Calculated properties

We ran HSE06+D3(BJ) on MoSTe (#216) and found that its theoretical energy band gap is 0.00 eV.
We ran PBEsol on Sc2Au2O3Se3 (#5) (-0.5% uniaxial strain along [100]) (remark: doubtful: the gap is so narrow that the bands may be crossed or inverted) and found that its theoretical energy band gap is 0.05 eV.
We ran LDA on cubic perovskite CsPbBr3 (+3% uniaxial strain along [110]) and found that its theoretical energy band gap is 1.41 eV.
When ordered Sc0.5In0.5N (#25) is calculated with revPBE, the theoretical energy band gap is 1.45 eV.